With GGA-PBE, we obtain for Sc11VAs4P4 (P4/m) a mean atomic volume of 19 Å³ per atom.

Calculations on Ni2AgSn (Fm-3m) (ε_biax = +1.6% in the (111) plane) with PET-OMat-S (machine-learned potential) yield a total energy per atom referenced to zero strain of 5.569 meV/atom and an average in-plane normal stress (+ tensile, − compressive) of 3.716 GPa.

With r²SCAN, we obtain for Sr2SnZrS2O4 (I4/m) an effective mass of electrons of 0.39 mₑ.

With r²SCAN, we obtain for ZrNb3WC5 (R3m) a calculated band gap of 0.0 eV.

Calculations on hexagonal BN (ε_biax = +2.4% in the (0001) plane) with LDA yield a total energy per atom referenced to zero strain of 34.18 meV/atom and an average in-plane normal stress (+ tensile, − compressive) of 25.26 GPa.

Calculations on GaAlP2 (R3m) (-1.5% biaxial strain in the (0001) plane) with LDA yield a mean atomic volume of 20 Å³ per atom.

With PBE+D3(BJ), we obtain for Se (P3_121) (+1.2% [0001]/[11-20] shear strain) an average nearest-neighbor distance of 2.443 angstrom, a minimum first-shell distance around Se of 2.443 angstrom and a distance from selenium to the furthest atom in its first coordination sphere of 2.445 angstrom.

With AM05, we obtain for LaTi2SbO6 (Cm) a N(E) within ~0.2 eV of EF of 0.151 states/eV per atom.

Calculations on rhombohedral Al4C3 (uniaxial strain ε = +1% along [0001]) with GGA-PBEsol yield a mean ε_trans of -0.118 %.

Calculations on ordered Cd0.75Zn0.25S (Pm) (ε_biax = -1% in the (001) plane) with HSE06@PBE yield a calculated lowest direct band-gap energy E_dir of 2.184 eV.

With AM05, we obtain for LaScAl2O6 (Fm-3m) (remark: doubtful: it includes the strain energy of another functional's geometry) an E_f of -3.1 eV per atom.

With HSE03, we obtain for MgSc2HfO6 (P-3m1) a calculated lowest direct band-gap energy E_dir of 4.812 eV.

Calculations on Pb2Ge5Si5 (Pm) with GGA-PBE yield a mean atomic volume of 25 Å³ per atom.

Calculations on Sc2AlN3 (I4/mmm) with PET-OMAD-S (machine-learned potential) yield a C44 of 179.8 GPa, a polycrystalline Poisson's ratio ν (Hill average) of 0.185, a longitudinal wave speed cL in a polycrystal of 10.04 km s⁻¹, a transverse wave speed cT in a polycrystalline solid of 6.244 km s⁻¹ and a ΘD (elastic) of 940.9 K.

With PBE+D3(BJ), we obtain for ordered ZnSe0.5S0.5 (P-4m2) (ε_biax = +1% in the (001) plane) a lowest optical phonon frequency at Γ (imaginary shown as negative) of 76.20 cm-1.

Calculations on Cu2ZnTiS4 (I-4) with GGA-PBEsol yield a total energy with respect to the I-42m structure of -0.89 meV/atom.